[DFT (PBEsol)] TiRuIrAl (space group P4mm, tetragonal), uniaxial [110] strain of -1%: lattice constant a = 3.028 Å, lattice constant c = 6.005 Å, density = 11.10 g/cm³, mean distance to the nearest neighbour = 2.585 Å, shortest distance from Al to its first shell of neighbours = 2.590 Å, longest distance from Al to its first shell of neighbours = 3.087 Å
[DFT (PBE)] Al4PSb3 (space group Amm2, orthorhombic): density = 3.781 g/cm³, mean distance to the nearest neighbour = 2.550 Å, lattice constant a = 4.277 Å, lattice constant b = 8.561 Å, lattice constant c = 12.10 Å, mean distance from the Al site to its 4 nearest neighbours = 2.623 Å